Task: estimate the PBEsol result for CdSnBr6 (space group No. 148) (fixed CdOsBr6 cell).
Answer: median energy of the optical transitions 5.713 eV

Task: estimate the PET-OMat-S (machine-learned potential) result for Zr4Fe7Ge6 (space group No. 229) ((001) biaxial strain, ε = +3%).
Answer: volume 15.2 Å³ per atom

Task: estimate the LDA result for La2Cu2Au3 (space group No. 12) (fixed La2Pd2Au3 cell).
Answer: density of states within about 0.2 eV of the Fermi level 0.648 states/eV per atom

Task: estimate the PBEsol result for ordered Sn3Te0.5Se0.5 (space group No. 25) (+1.6% biaxial (010) strain at constant perpendicular cell length).
Answer: mean distance to the nearest neighbour 2.982 Å, shortest distance from Sn to its first shell of neighbours 2.872 Å and longest distance from Sn to its first shell of neighbours 3.288 Å

Task: estimate the vdW-DF3-opt1 result for W2Ru5 (space group No. 166).
Answer: density of states within about 0.2 eV of the Fermi level 1.138 states/eV per atom

Task: estimate the r2SCAN+D3(BJ) result for Bi2OTe2 (space group No. 129) (at a pressure of 2 GPa).
Answer: computed smallest direct gap 0.896 eV

Q: What does MN15-L give for PbCdSe2 (space group No. 26)?
A: The hole mass (harmonic mean over directions) is 0.617 m_e.

Q: What does HISS give for LaGa2 (space group No. 191) (-1% [1-100] uniaxial strain)?
A: The density of states within about 0.2 eV of the Fermi level is 0.379 states/eV per atom, the mean Fermi velocity is 6.461 10⁵ m/s, the energy relative to the unstrained cell is 1.252 meV/atom and the uniaxial stress, positive in tension is -1.750 GPa.